Simulation summary

- orthorhombic RuAlSbS₂ in Pca2₁: r2SCAN+rVV10 theoretical density 5.63 g/cc, decomposition energy ΔEd (compound minus competing phases) 161 meV per atom, crystal binding energy relative to isolated atoms 4.56 eV per atom